DFT results

At the PBE+SOC level, Ag3 Cu3 Sn2 (space group Pmm2) shows a DOS within ~0.2 eV of E_F of 0.249 states/eV per atom.